First-principles data

According to PBE, ordered In0.5Ga1.5O3 (Cm, #8) ((010) biaxial strain, ε = +4.5%) has a largest Ga–ligand distance in the first coordination shell of 2.284 Å and an ε_zz (z normal to the (010) plane) of -2.225 %.
According to optB88-vdW, W2Mo2S3Te5 (Pm, #6) (uniaxial [100] strain of +1.5%, laterally clamped) has a hole effective mass (harmonic mean over directions) of 1.633 m₀, a strain energy of 2.354 meV atom⁻¹ and a uniaxial stress (tension positive) of 2.045 GPa.
At the PBEsol level, AuAg2Sn (Pmm2, #25) ((010) biaxial strain, ε = +1.6%) shows a computed bandgap of 0.00 eV.
According to PBEsol, xenotime-type lutetium phosphate has a lowest zone-center optical phonon frequency (negative if imaginary) of 112.3 cm^-1, an average ε_∞ of 3.397, an isotropically averaged refractive index n(λ → ∞) of 1.843 and a Δn (n_e − n_o) of 0.103. In experiments on it, the refractive index is 1.855 (at 589 nm, along c).
According to PBE+D3(BJ), CdB2I8 (P-3m1, #164) has a formation energy from the elements of -0.28 eV/atom.
According to PBEsol, AuSn3 (Pm-3m, #221) has a mean atomic volume of 24.0 A^3/atom.
According to PBE, chalcopyrite lithium thioindate has a formation energy from the elements of -0.95 eV/atom.
At the LDA level, cubic barium chloride (Fm-3m, #225) shows a lowest zone-center optical phonon frequency (negative if imaginary) of 144.4 cm^-1 and an average ε_∞ of 3.132.